DFT results

Calculations on a neutral Si vacancy defect in Ta₂RuCoSi₂ in R3̄m, rhombohedral (24-site supercell) with HSE yield a density of states within about 0.4 eV of the Fermi level of 0.491 states/eV per atom.
With r²SCAN+rVV10, we obtain for the (100) surface of BaCuAlSi₂ in I4̄m2, tetragonal (d_slab = 4.3 Å) a work function of 3.06 eV.
With PBEsol+U, we obtain for the (0001) surface of 1T-Li₂NiO₂ (d_slab = 14.8 Å) a net magnetic moment of 0.40 μB per atom.
Calculations on the (100) surface of Pt₂AuGa₂ in P4/mbm, tetragonal (d_slab = 14.8 Å) with HSE yield a work function of 4.93 eV.
With EAM (force field), we obtain for Fe4Ni3Pt3Cu2 in I4/mmm a shear modulus (Hill average) of 49.14 GPa, a Young's modulus (Hill average) of 134.8 GPa, a highest zone-centre vibration of the computed cell of 273.1 cm⁻¹, an energy of mixing from Fe2Ni3Cu and Fe2Pt3Cu in the P4/mmm structure of -25.95 meV/atom, a Poisson's ratio (Hill average) of 0.371 and a longitudinal speed of sound in a polycrystal of 4.285 km/s.
With HSE, we obtain for the (0001) surface of Ir₇Rh₂ in P3̄1m, trigonal (d_slab = 13.2 Å) a density of states within about 0.2 eV of the Fermi level of 0.769 states/eV per atom.
Calculations on Rb₂KTa₃O₉ in P3m1, trigonal with GGA-PBEsol yield an elastic constant C44 of 43.58 GPa, a highest zone-centre vibration of the computed cell of 864.4 cm⁻¹, a Poisson's ratio (Hill average) of 0.340, a longitudinal speed of sound in a polycrystal of 5.497 km/s, a transverse speed of sound in a polycrystal of 2.705 km/s and an elastic Debye temperature of 385.3 K.
With SCAN, we obtain for the (100) surface of ordered AgAlS₀.₅Se₁.₅ in C2, monoclinic (d_slab = 10.8 Å) a calculated smallest direct gap of 2.079 eV.
Calculations on CaLa2Ir in R-3m with BEEF-vdW yield a density of states within about 0.2 eV of the Fermi level of 1.078 states/eV per atom and a mean Fermi velocity of 2.848 10⁵ m/s.
Calculations on a Pd dopant on a Cu site in L12 Au₃Cu (Pd doping level: 25%) with rev-vdW-DF2 yield a density of states within about 0.4 eV of the Fermi level of 0.311 states/eV per atom.
Calculations on a neutral Cs vacancy defect in CsCu₄S₃ in P4/mmm, tetragonal (32-site supercell) with r²SCAN yield a density of states within about 0.4 eV of the Fermi level of 0.564 states/eV per atom.
With N12-SX, we obtain for the (110) surface of BaMg₃ in Fm3̄m, cubic (d_slab = 11.0 Å) a work function of 2.23 eV.
Calculations on ordered TiTa₀.₅Nb₀.₅Se₄ in Cm, monoclinic with GGA-PBEsol yield a calculated band gap of 0.00 eV.
Calculations on neutral Ti on the Al site in TiAgAl₂ in P4/mmm, tetragonal (32-atom supercell, referenced to the pure elements) with GGA-PBEsol yield a formation energy of 0.45 eV.
Calculations on neutral O at an interstitial site in MnFe₆Ge in P6̄m2, hexagonal (24-site supercell) with r²SCAN yield a density of states within about 0.4 eV of the Fermi level of 0.642 states/eV per atom, a spin polarisation near the Fermi level of -46.05 %, a net spin moment of the cell of 59.56 μB and a largest spin moment on one atom of 3.607 μB.
Calculations on Ag₃Cu in R3̄m, rhombohedral with HSE yield a calculated band gap of 0.00 eV.
With HSE, we obtain for the (100) surface of Pd₈Au in I4/mmm, tetragonal (d_slab = 16.5 Å) a density of states within about 0.2 eV of the Fermi level of 1.179 states/eV per atom.
With r²SCAN+rVV10, we obtain for the (010) surface of Sr₃As₂ in Immm, orthorhombic (d_slab = 8.9 Å) a calculated band gap of 0.28 eV.
Calculations on As substituting for S (site 3 of 3) in La3CuSiS7 in P63 (1 in 28) with vdW-DF2 yield a net spin moment of the cell of 1.006 μB and a largest spin moment on one atom of 0.266 μB.
With LC-ωPBE, we obtain for ordered Cd₀.₇₅Hg₀.₂₅S₀.₇₅Te₀.₂₅ in P1, triclinic a calculated band gap of 5.59 eV.
Calculations on ordered PtSe₁.₄Te₀.₆ in P1, triclinic with r²SCAN+D3(BJ) yield a density of states within about 0.4 eV of the Fermi level of 0.276 states/eV per atom.
With HSE, we obtain for the (010) surface of RhNi₃Si₂ in Pmc2₁, orthorhombic (d_slab = 13.8 Å) (remark: doubtful: it includes the strain energy of another functional's geometry) a surface energy of 2.29 J/m².
With r²SCAN, we obtain for a neutral Ba vacancy defect in BaYIn₂ in P4/mmm, tetragonal (32-site supercell) a density of states within about 0.4 eV of the Fermi level of 0.600 states/eV per atom.
With optB88-vdW, we obtain for TaWS₃Se in Pm, monoclinic a density of states within about 0.4 eV of the Fermi level of 0.461 states/eV per atom.